First-principles data

1. Au in contact with CdTe(110): r2SCAN interfacial energy per unit area (γ_int) 0.651 J/m2
2. Sm in contact with GaSb(100): r2SCAN interfacial energy per unit area (γ_int) -3.09 J/m2